Within LDA, Zr$_5$CN$_4$ (R$\bar{3}$m, No. 166) is found to have a shear modulus of 182 GPa and a Young's modulus of elasticity of 447 GPa.
Within r2SCAN, Na4BaSrO4 (P-3m1) is found to have a shear modulus of 39 GPa and a Young's modulus of elasticity of 98 GPa.
Within r2SCAN, IrGa$_2$Cu$_3$O$_6$ (C2/m, No. 12) is found to have a shear modulus of 58 GPa and a Young's modulus of elasticity of 157 GPa.
GaNbSi (Fdd2, No. 43) was studied in r2SCAN, where its shear modulus equals 109 GPa and its Young's modulus of elasticity equals 266 GPa.
AgLiKSbS$_4$ (P$\bar{4}$2$_1$m, No. 113) was studied in r2SCAN, where its shear modulus equals 13 GPa and its Young's modulus of elasticity equals 35 GPa.
Within r2SCAN+rVV10, Al$_5$ZrNa$_2$Si$_2$ (I4/mmm, No. 139) is found to have a shear modulus of 30 GPa and a Young's modulus of elasticity of 74 GPa.
Within r2SCAN, TcW$_8$Lu$_{15}$O$_{48}$ (P1, No. 1) is found to have a shear modulus of 85 GPa and a Young's modulus of elasticity of 220 GPa.
Within r2SCAN, Ni2MoWP4 (P-6m2, no. 187) is found to have a shear modulus of 120 GPa and a Young's modulus of elasticity of 300 GPa.
Within r2SCAN, FeRuSi2 (P21) is found to have a shear modulus of 109 GPa and a Young's modulus of elasticity of 278 GPa.
Mg$_3$Sc$_4$Si$_2$ (P2/m, No. 10) was studied in r2SCAN, where its shear modulus equals 37 GPa and its Young's modulus of elasticity equals 93 GPa.
Fe2CoGe (Cmcm) was studied in r2SCAN, where its shear modulus equals 51 GPa and its Young's modulus of elasticity equals 137 GPa.
AcBeGe (P63/mmc) was studied in r2SCAN, where its shear modulus equals 61 GPa and its Young's modulus of elasticity equals 143 GPa.
Within r2SCAN+U, VGaO$_4$ (I$\bar{4}$, No. 82) is found to have a shear modulus of 10 GPa and a Young's modulus of elasticity of 22 GPa.
SrBe2As2 (Pnma) was studied in r2SCAN, where its shear modulus equals 49 GPa and its Young's modulus of elasticity equals 120 GPa.
LiReN2 (P63/mmc) was studied in r2SCAN, where its shear modulus equals 134 GPa and its Young's modulus of elasticity equals 328 GPa.
VTi$_2$Si$_2$ (P4/mbm, No. 127) was studied in r2SCAN, where its shear modulus equals 117 GPa and its Young's modulus of elasticity equals 279 GPa.
Within r2SCAN+U, LiSr8Cu3(AsO4)7(SO4) (Pm) is found to have a shear modulus of 19 GPa and a Young's modulus of elasticity of 52 GPa.
Within r2SCAN+rVV10, H$_3$OHgF$_3$ (R$\bar{3}$, No. 148) is found to have a shear modulus of 9 GPa and a Young's modulus of elasticity of 26 GPa.
Within r2SCAN+U, Ni$_7$Ag$_{24}$SrF$_{48}$ (P$\bar{1}$, No. 2) is found to have a shear modulus of 14 GPa and a Young's modulus of elasticity of 39 GPa.
Within r2SCAN+rVV10, BaMgTe2 (R-3m) is found to have a shear modulus of 19 GPa and a Young's modulus of elasticity of 49 GPa.
Hf6Sn3C4 (P-6m2) was studied in r2SCAN, where its shear modulus equals 98 GPa and its Young's modulus of elasticity equals 242 GPa.
Al$_4$Ga$_3$MgLi$_7$O$_{15}$ (C2/m, No. 12) was studied in r2SCAN, where its shear modulus equals 102 GPa and its Young's modulus of elasticity equals 249 GPa.
Within r2SCAN, Li$_3$VS$_3$O$_{12}$ (P$\bar{1}$, No. 2) is found to have a shear modulus of 22 GPa and a Young's modulus of elasticity of 48 GPa.
Within r2SCAN, Mn2Si (C2/m) is found to have a shear modulus of 82 GPa and a Young's modulus of elasticity of 204 GPa.